First-principles data

r2SCAN run on InAl2CrS6 (space group C2/c) finished: vibrational free energy F_vib at T = 50 K = 47 meV/atom, vibrational free energy F_vib at T = 100 K = 44 meV/atom, vibrational free energy F_vib at T = 200 K = 31 meV/atom, vibrational free energy F_vib at T = 298 K = 9 meV/atom, vibrational free energy F_vib at T = 600 K = -99 meV/atom, vibrational free energy F_vib at T = 1000 K = -300 meV/atom
r2SCAN run on La3In2Ga3O12 (space group Ia-3d) finished: vibrational free energy F_vib at T = 50 K = 61 meV/atom, vibrational free energy F_vib at T = 100 K = 59 meV/atom, vibrational free energy F_vib at T = 200 K = 49 meV/atom, vibrational free energy F_vib at T = 298 K = 31 meV/atom, vibrational free energy F_vib at T = 600 K = -60 meV/atom, vibrational free energy F_vib at T = 1000 K = -238 meV/atom
r2SCAN+U+rVV10 run on CoO2 (space group C2/m) finished: vibrational free energy F_vib at T = 50 K = 85 meV/atom, vibrational free energy F_vib at T = 100 K = 84 meV/atom, vibrational free energy F_vib at T = 200 K = 79 meV/atom, vibrational free energy F_vib at T = 298 K = 69 meV/atom, vibrational free energy F_vib at T = 600 K = 5 meV/atom, vibrational free energy F_vib at T = 1000 K = -134 meV/atom
r2SCAN run on Ag6PtF12 (space group R-3) finished: vibrational free energy F_vib at T = 50 K = 36 meV/atom, vibrational free energy F_vib at T = 100 K = 31 meV/atom, vibrational free energy F_vib at T = 200 K = 10 meV/atom, vibrational free energy F_vib at T = 298 K = -21 meV/atom, vibrational free energy F_vib at T = 600 K = -158 meV/atom, vibrational free energy F_vib at T = 1000 K = -397 meV/atom
r2SCAN run on V2O2(CN2) (space group P-3m1) finished: vibrational free energy F_vib at T = 50 K = 96 meV/atom, vibrational free energy F_vib at T = 100 K = 95 meV/atom, vibrational free energy F_vib at T = 200 K = 90 meV/atom, vibrational free energy F_vib at T = 298 K = 78 meV/atom, vibrational free energy F_vib at T = 600 K = 10 meV/atom, vibrational free energy F_vib at T = 1000 K = -131 meV/atom
r2SCAN run on Ca3SbBO3 (space group P6_3/mmc) finished: vibrational free energy F_vib at T = 50 K = 68 meV/atom, vibrational free energy F_vib at T = 100 K = 66 meV/atom, vibrational free energy F_vib at T = 200 K = 54 meV/atom, vibrational free energy F_vib at T = 298 K = 33 meV/atom, vibrational free energy F_vib at T = 600 K = -65 meV/atom, vibrational free energy F_vib at T = 1000 K = -251 meV/atom
r2SCAN+rVV10 run on Sr3P2S8 (space group R-3c) finished: vibrational free energy F_vib at T = 50 K = 43 meV/atom, vibrational free energy F_vib at T = 100 K = 39 meV/atom, vibrational free energy F_vib at T = 200 K = 22 meV/atom, vibrational free energy F_vib at T = 298 K = -5 meV/atom, vibrational free energy F_vib at T = 600 K = -127 meV/atom, vibrational free energy F_vib at T = 1000 K = -346 meV/atom
r2SCAN run on ordered MgSe0.8S0.2 (space group Immm) finished: vibrational free energy F_vib at T = 50 K = 33 meV/atom, vibrational free energy F_vib at T = 100 K = 30 meV/atom, vibrational free energy F_vib at T = 200 K = 13 meV/atom, vibrational free energy F_vib at T = 298 K = -15 meV/atom, vibrational free energy F_vib at T = 600 K = -142 meV/atom, vibrational free energy F_vib at T = 1000 K = -370 meV/atom
r2SCAN+rVV10 run on MnAl2Te4 (space group I-4) finished: vibrational free energy F_vib at T = 50 K = 28 meV/atom, vibrational free energy F_vib at T = 100 K = 22 meV/atom, vibrational free energy F_vib at T = 200 K = -1 meV/atom, vibrational free energy F_vib at T = 298 K = -36 meV/atom, vibrational free energy F_vib at T = 600 K = -185 meV/atom, vibrational free energy F_vib at T = 1000 K = -442 meV/atom
r2SCAN run on Cs3MgH5 (space group I4/mcm) finished: vibrational free energy F_vib at T = 50 K = 78 meV/atom, vibrational free energy F_vib at T = 100 K = 72 meV/atom, vibrational free energy F_vib at T = 200 K = 53 meV/atom, vibrational free energy F_vib at T = 298 K = 27 meV/atom, vibrational free energy F_vib at T = 600 K = -87 meV/atom, vibrational free energy F_vib at T = 1000 K = -289 meV/atom
r2SCAN run on HfPdGa (space group P-62c) finished: vibrational free energy F_vib at T = 50 K = 25 meV/atom, vibrational free energy F_vib at T = 100 K = 20 meV/atom, vibrational free energy F_vib at T = 200 K = -2 meV/atom, vibrational free energy F_vib at T = 298 K = -36 meV/atom, vibrational free energy F_vib at T = 600 K = -183 meV/atom, vibrational free energy F_vib at T = 1000 K = -438 meV/atom
r2SCAN run on YbCdPb (space group P-62m) finished: vibrational free energy F_vib at T = 50 K = 12 meV/atom, vibrational free energy F_vib at T = 100 K = 1 meV/atom, vibrational free energy F_vib at T = 200 K = -35 meV/atom, vibrational free energy F_vib at T = 298 K = -84 meV/atom, vibrational free energy F_vib at T = 600 K = -278 meV/atom, vibrational free energy F_vib at T = 1000 K = -595 meV/atom
r2SCAN run on Ba2VN3 (space group Cmce) finished: vibrational free energy F_vib at T = 50 K = 57 meV/atom, vibrational free energy F_vib at T = 100 K = 54 meV/atom, vibrational free energy F_vib at T = 200 K = 39 meV/atom, vibrational free energy F_vib at T = 298 K = 17 meV/atom, vibrational free energy F_vib at T = 600 K = -91 meV/atom, vibrational free energy F_vib at T = 1000 K = -290 meV/atom
r2SCAN+rVV10 run on BaAu2GeSe4 (space group I222) finished: vibrational free energy F_vib at T = 50 K = 21 meV/atom, vibrational free energy F_vib at T = 100 K = 13 meV/atom, vibrational free energy F_vib at T = 200 K = -16 meV/atom, vibrational free energy F_vib at T = 298 K = -57 meV/atom, vibrational free energy F_vib at T = 600 K = -225 meV/atom, vibrational free energy F_vib at T = 1000 K = -508 meV/atom
r2SCAN+rVV10 run on RbK2Br3 (space group P-3m1) finished: vibrational free energy F_vib at T = 50 K = 15 meV/atom, vibrational free energy F_vib at T = 100 K = 6 meV/atom, vibrational free energy F_vib at T = 200 K = -27 meV/atom, vibrational free energy F_vib at T = 298 K = -72 meV/atom, vibrational free energy F_vib at T = 600 K = -254 meV/atom, vibrational free energy F_vib at T = 1000 K = -555 meV/atom
r2SCAN+rVV10 run on ordered Ba1.5Sr1.5BiN (space group P6_3/mmc) finished: vibrational free energy F_vib at T = 50 K = 23 meV/atom, vibrational free energy F_vib at T = 100 K = 15 meV/atom, vibrational free energy F_vib at T = 200 K = -14 meV/atom, vibrational free energy F_vib at T = 298 K = -53 meV/atom, vibrational free energy F_vib at T = 600 K = -219 meV/atom, vibrational free energy F_vib at T = 1000 K = -498 meV/atom
r2SCAN run on YRh3Si2 (space group Imma) finished: vibrational free energy F_vib at T = 50 K = 40 meV/atom, vibrational free energy F_vib at T = 100 K = 37 meV/atom, vibrational free energy F_vib at T = 200 K = 22 meV/atom, vibrational free energy F_vib at T = 298 K = -3 meV/atom, vibrational free energy F_vib at T = 600 K = -122 meV/atom, vibrational free energy F_vib at T = 1000 K = -338 meV/atom
r2SCAN run on antifluorite Li2Se finished: vibrational free energy F_vib at T = 50 K = 47 meV/atom, vibrational free energy F_vib at T = 100 K = 45 meV/atom, vibrational free energy F_vib at T = 200 K = 32 meV/atom, vibrational free energy F_vib at T = 298 K = 11 meV/atom, vibrational free energy F_vib at T = 600 K = -95 meV/atom, vibrational free energy F_vib at T = 1000 K = -293 meV/atom
r2SCAN run on Ca3(BO3)As (space group P63/mmc) finished: vibrational free energy F_vib at T = 50 K = 70 meV/atom, vibrational free energy F_vib at T = 100 K = 69 meV/atom, vibrational free energy F_vib at T = 200 K = 57 meV/atom, vibrational free energy F_vib at T = 298 K = 38 meV/atom, vibrational free energy F_vib at T = 600 K = -58 meV/atom, vibrational free energy F_vib at T = 1000 K = -238 meV/atom
r2SCAN run on BaCaV2O7 (space group Pnma) finished: vibrational free energy F_vib at T = 50 K = 68 meV/atom, vibrational free energy F_vib at T = 100 K = 66 meV/atom, vibrational free energy F_vib at T = 200 K = 54 meV/atom, vibrational free energy F_vib at T = 298 K = 34 meV/atom, vibrational free energy F_vib at T = 600 K = -62 meV/atom, vibrational free energy F_vib at T = 1000 K = -244 meV/atom
r2SCAN run on ZrVO4F (space group C2/m) finished: vibrational free energy F_vib at T = 50 K = 71 meV/atom, vibrational free energy F_vib at T = 100 K = 69 meV/atom, vibrational free energy F_vib at T = 200 K = 60 meV/atom, vibrational free energy F_vib at T = 298 K = 44 meV/atom, vibrational free energy F_vib at T = 600 K = -43 meV/atom, vibrational free energy F_vib at T = 1000 K = -211 meV/atom
r2SCAN run on KNaCuSi4O10 (space group P-1) finished: vibrational free energy F_vib at T = 50 K = 87 meV/atom, vibrational free energy F_vib at T = 100 K = 86 meV/atom, vibrational free energy F_vib at T = 200 K = 77 meV/atom, vibrational free energy F_vib at T = 298 K = 61 meV/atom, vibrational free energy F_vib at T = 600 K = -18 meV/atom, vibrational free energy F_vib at T = 1000 K = -175 meV/atom
r2SCAN+rVV10 run on BaYTe2F (space group P4/mmm) finished: vibrational free energy F_vib at T = 50 K = 22 meV/atom, vibrational free energy F_vib at T = 100 K = 14 meV/atom, vibrational free energy F_vib at T = 200 K = -15 meV/atom, vibrational free energy F_vib at T = 298 K = -55 meV/atom, vibrational free energy F_vib at T = 600 K = -223 meV/atom, vibrational free energy F_vib at T = 1000 K = -505 meV/atom
r2SCAN run on LaNiBi (space group F-43m) finished: vibrational free energy F_vib at T = 50 K = 18 meV/atom, vibrational free energy F_vib at T = 100 K = 11 meV/atom, vibrational free energy F_vib at T = 200 K = -17 meV/atom, vibrational free energy F_vib at T = 298 K = -57 meV/atom, vibrational free energy F_vib at T = 600 K = -224 meV/atom, vibrational free energy F_vib at T = 1000 K = -507 meV/atom
r2SCAN run on La2YInO6 (space group P2_1/c) finished: vibrational free energy F_vib at T = 50 K = 52 meV/atom, vibrational free energy F_vib at T = 100 K = 49 meV/atom, vibrational free energy F_vib at T = 200 K = 37 meV/atom, vibrational free energy F_vib at T = 298 K = 16 meV/atom, vibrational free energy F_vib at T = 600 K = -87 meV/atom, vibrational free energy F_vib at T = 1000 K = -281 meV/atom
r2SCAN run on IrO(PO4) (space group C2/c) finished: vibrational free energy F_vib at T = 50 K = 90 meV/atom, vibrational free energy F_vib at T = 100 K = 88 meV/atom, vibrational free energy F_vib at T = 200 K = 81 meV/atom, vibrational free energy F_vib at T = 298 K = 69 meV/atom, vibrational free energy F_vib at T = 600 K = -2 meV/atom, vibrational free energy F_vib at T = 1000 K = -148 meV/atom
r2SCAN run on Na2Mg2RuH8 (space group Pbam) finished: vibrational free energy F_vib at T = 50 K = 131 meV/atom, vibrational free energy F_vib at T = 100 K = 129 meV/atom, vibrational free energy F_vib at T = 200 K = 123 meV/atom, vibrational free energy F_vib at T = 298 K = 111 meV/atom, vibrational free energy F_vib at T = 600 K = 48 meV/atom, vibrational free energy F_vib at T = 1000 K = -81 meV/atom
r2SCAN run on KNa3WO5 (space group C2/m) finished: vibrational free energy F_vib at T = 50 K = 58 meV/atom, vibrational free energy F_vib at T = 100 K = 56 meV/atom, vibrational free energy F_vib at T = 200 K = 44 meV/atom, vibrational free energy F_vib at T = 298 K = 24 meV/atom, vibrational free energy F_vib at T = 600 K = -76 meV/atom, vibrational free energy F_vib at T = 1000 K = -263 meV/atom
r2SCAN+U run on VB2O4 (space group C2/c) finished: vibrational free energy F_vib at T = 50 K = 115 meV/atom, vibrational free energy F_vib at T = 100 K = 115 meV/atom, vibrational free energy F_vib at T = 200 K = 112 meV/atom, vibrational free energy F_vib at T = 298 K = 105 meV/atom, vibrational free energy F_vib at T = 600 K = 57 meV/atom, vibrational free energy F_vib at T = 1000 K = -56 meV/atom
r2SCAN run on Cu2FeSiSe4 (space group I-42m) finished: vibrational free energy F_vib at T = 50 K = 32 meV/atom, vibrational free energy F_vib at T = 100 K = 27 meV/atom, vibrational free energy F_vib at T = 200 K = 7 meV/atom, vibrational free energy F_vib at T = 298 K = -23 meV/atom, vibrational free energy F_vib at T = 600 K = -160 meV/atom, vibrational free energy F_vib at T = 1000 K = -400 meV/atom
r2SCAN run on G-phase MnAl12 finished: vibrational free energy F_vib at T = 50 K = 45 meV/atom, vibrational free energy F_vib at T = 100 K = 43 meV/atom, vibrational free energy F_vib at T = 200 K = 33 meV/atom, vibrational free energy F_vib at T = 298 K = 13 meV/atom, vibrational free energy F_vib at T = 600 K = -90 meV/atom, vibrational free energy F_vib at T = 1000 K = -285 meV/atom
r2SCAN run on Sr2Bi2O5 (space group P2_1/c) finished: vibrational free energy F_vib at T = 50 K = 45 meV/atom, vibrational free energy F_vib at T = 100 K = 41 meV/atom, vibrational free energy F_vib at T = 200 K = 24 meV/atom, vibrational free energy F_vib at T = 298 K = -1 meV/atom, vibrational free energy F_vib at T = 600 K = -121 meV/atom, vibrational free energy F_vib at T = 1000 K = -337 meV/atom